First-principles data

## oxygen vacancy point defect in non-crystalline SnO2
DD-PBE0 results
remark: a learned potential made the glass; not checked against measurements; only 6 of 24 sites gave a value; in r2SCAN it would probably ionise first at most sites; a larger cell would probably lower r2SCAN's barrier at most sites
σ_sites of the minimum single-hop vacancy hopping barrier, q = 0: 0.53 eV

## an O vacancy holding one H in amorphous Sn-Zn oxide (Sn:Zn = 2:1)
DD-PBE0 results
remark: a learned potential made the glass; not checked against measurements; in r2SCAN it would probably ionise first at some sites
σ(Em,min) over sites, metal-bound H → OH, q = +1: 0.59 eV

## Cl interstitial in amorphous In-Ga-Zn-O (In:Ga:Zn = 1:1:4)
DD-PBE0 results
remark: a learned potential made the glass; not checked against measurements; a lower hop is often missed; one hop doesn't show how mobile it is
site-to-site standard deviation of the lowest single-hop migration barrier of Cl in charge state -1: 0.68 eV

## an O vacancy holding one H in amorphous Ga-Sn oxide (Ga:Sn = 1:1)
DFT-r2SCAN results
remark: a learned potential made the glass; not checked against measurements
σ(Em,min) over sites, metal-bound H → OH, q = +1: 0.15 eV

## an O vacancy in amorphous In-Hf-Zn oxide (In:Hf:Zn = 3:1:2)
HISS results
remark: a learned potential made the glass; not checked against measurements
σ_sites of the minimum single-hop vacancy hopping barrier, q = +2: 0.34 eV

## two H at a single O vacancy site in amorphous In Ga Zn oxide with In, Ga and Zn in the atomic ratio 1:3:6
HSE06 (relaxed in HSE06) results
remark: a learned potential made the glass; not checked against measurements; a larger cell would probably lower r2SCAN's barrier at some sites
SD across sites of the minimum activation barrier for one-step recombination of two metal-bound H into H2 (charge state 0): 0.36 eV

## interstitial H in amorphous In2O3 (in cells of 150 atoms)
HISS results
remark: a learned potential made the glass; not checked against measurements
standard deviation among sites of the lowest single-hop oxygen-to-oxygen proton hopping barrier, charge state +1: 0.28 eV

## interstitial O in amorphous In-Ga-Zn oxide (In:Ga:Zn = 2:1:2)
HISS results
remark: a learned potential made the glass; not checked against measurements; it may sooner change its charge at some sites; a lower hop is often missed
standard deviation over sites of the lowest single-hop barrier (charge -2, the spare oxide ion moves on): 0.32 eV

## interstitial Cl in amorphous InGaZnO4 of low density (5.53 g/cm³)
DD-PBE0 results
remark: a learned potential made the glass; not checked against measurements; a lower hop is often missed; one hop doesn't show how mobile it is
site-to-site standard deviation of the lowest single-hop migration barrier of Cl in charge state -1: 0.37 eV

## interstitial O in amorphous In-Ga-Zn oxide (In:Ga:Zn = 1:3:2)
DFT-HSE06 results
remark: a learned potential made the glass; not checked against measurements; it may sooner change its charge at some sites; a lower hop is often missed
standard deviation over sites of the lowest single-hop barrier (charge -2, the spare oxide ion moves on): 0.46 eV

## interstitial H in non-crystalline In-Si oxide of metal ratio In:Si = 14:1
HSE06 (relaxed in HSE06) results
remark: a learned potential made the glass; not checked against measurements; in r2SCAN it would probably ionise first at some sites
SD over sites of the lowest one-hop barrier, H moving among the metal atoms, q = -1: 0.30 eV

## F_O in amorphous In-Ga-Zn-O (In:Ga:Zn = 5:1:6)
DFT-r2SCAN results
remark: a learned potential made the glass; not checked against measurements; a lower hop is often missed; one hop doesn't show how mobile it is
site-to-site standard deviation of the lowest single-hop migration barrier of F in charge state +1: 0.54 eV

## H interstitial in amorphous In-Sn-Zn-O (In:Sn:Zn = 4:1:1)
DD-PBE0 results
remark: a learned potential made the glass; not checked against measurements
standard deviation among sites of the lowest single-hop oxygen-to-oxygen proton hopping barrier, charge state +1: 0.22 eV

## interstitial H in non-crystalline In-Nb oxide of metal ratio In:Nb = 5:1
DD-PBE0 results
remark: a learned potential made the glass; not checked against measurements
standard deviation among sites of the lowest single-hop oxygen-to-oxygen proton hopping barrier, charge state +1: 0.27 eV

## F-for-O substitution in amorphous In-Ga oxide with 1 In to every 1 Ga
DFT-r2SCAN results
remark: a learned potential made the glass; not checked against measurements; a lower hop is often missed; one hop doesn't show how mobile it is
site-to-site standard deviation of the lowest single-hop migration barrier of F in charge state +1: 0.67 eV

## O vacancy holding one H in amorphous Sn-Zn oxide (Sn:Zn = 1:1)
DD-PBE0 results
remark: a learned potential made the glass; not checked against measurements; only 4 of 12 sites gave a value
SD over sites of the lowest one-hop barrier, H moving among the metal atoms, q = +1: 0.48 eV

## F interstitial in amorphous In-Ga-Zn-O (In:Ga:Zn = 2:1:3)
DFT-HSE06 results
remark: a learned potential made the glass; not checked against measurements; a lower hop is often missed; one hop doesn't show how mobile it is
site-to-site standard deviation of the lowest single-hop migration barrier of F in charge state -1: 0.27 eV

## V_OH defect (one H inside an O vacancy) in a-In-Ga-Sn-O with In:Ga:Sn = 1:1:1
HSE06 (relaxed in HSE06) results
remark: a learned potential made the glass; not checked against measurements; in r2SCAN it would probably ionise first at some sites
σ(Em,min) over sites, metal-bound H → OH, q = +1: 0.51 eV

## interstitial F in non-crystalline Ga-Zn oxide of metal ratio Ga:Zn = 1:1
DFT-r2SCAN results
remark: a learned potential made the glass; not checked against measurements; a lower hop is often missed; one hop doesn't show how mobile it is
site-to-site standard deviation of the lowest single-hop migration barrier of F in charge state -1: 0.45 eV

## Cl interstitial in amorphous In-Ga-Zn-O (In:Ga:Zn = 3:2:1)
DFT-r2SCAN results
remark: a learned potential made the glass; not checked against measurements; a lower hop is often missed; one hop doesn't show how mobile it is
site-to-site standard deviation of the lowest single-hop migration barrier of Cl in charge state -1: 0.58 eV

## O-site vacancy in amorphous quaternary In–Al–Zn–O, In:Al:Zn = 3:1:2
HISS results
remark: a learned potential made the glass; not checked against measurements
σ_sites of the minimum single-hop vacancy hopping barrier, q = +2: 0.27 eV

## interstitial O in non-crystalline Ga-Zn oxide of metal ratio Ga:Zn = 2:1
DD-PBE0 results
remark: a learned potential made the glass; not checked against measurements; it may sooner change its charge at most sites; a lower hop is often missed
standard deviation over sites of the lowest single-hop barrier (charge 0, the O-O bond passes to another pair of O): 0.24 eV